Compound	Space group	Case	Method	Result
Li2HgTl	No. 123	-	r²SCAN+rVV10	cell volume per atom 19 A^3/atom
ScCu2	Imma	-	DFT (r2SCAN)	magnetic moment 0.0 Bohr magnetons per atom
(001)-oriented MgZrN2 surface	No. 141	-	DFT (r2SCAN)	E_vac − E_VBM 4.1 eV
(010)-oriented Zn3Se2S surface	No. 9	-	r²SCAN+rVV10	surface energy 0.6 J m-2
NdAlGe	No. 109	-	DFT (r2SCAN)	formation energy from the elements -0.8 eV/atom
Cu2HgGeSe2S2	No. 5	carriers: holes, per-atom: 0.1	DFT (r2SCAN)	r2SCAN superconducting transition temperature at a doping of 0.1 holes per atom 0.0 K; T_c (anisotropic, r2SCAN, 0.1 holes/atom) 0.0 K; electron-phonon coupling strength calculated with r2SCAN at a hole concentration of 0.1 per atom 0.29; r2SCAN logarithmically averaged phonon energy ħω_log at a doping of 0.1 holes per atom 11.3 meV
Mg2GaPN4	No. 31	-	hybrid DFT (HSE06)	calculated minimum vertical gap between the valence and conduction bands 4.07 eV; bandgap calculated with spin–orbit coupling (SOC) 4.07 eV; calculated density 3.89 g/cm³; signed distance to the hull of all other phases (positive above) 32 meV per atom
η-Nb3Fe3N	No. 227	-	DFT (r2SCAN)	incompressibility 217 GPa
V3Co20B6	No. 225	-	Meep, on r²SCAN	wire-grid polarisation extinction ratio for 365 nm light 33.8 dB; optical transmission through the wire-grid polarizer (WGP) at 365 nm 68 %
Pt8Au	Immm	-	r²SCAN+rVV10	magnetic moment 0.0 Bohr magnetons per atom
(110)-oriented Ca2PbGe2 surface	No. 127	-	DFT (r2SCAN)	surface energy 0.6 J m-2
LaCu3Cr4O12	No. 204	-	r²SCAN+U	relative weight of four-phonon processes in the scattering of heat-conducting phonons at 300 K (r2SCAN+U Boltzmann transport) 2.0 %